DFT results

Crystal & Case & Theory & Remark & ΔE$_{ads}$ (negative means binding) [eV] \\
\hline
pyridine adsorbed on bare α-quartz SiO2(0001), closed by siloxane bridges & undissociated, 0.70 molecules/nm² & ωB97M-V//r2SCAN+rVV10 & not checked against measurements & -0.44 \\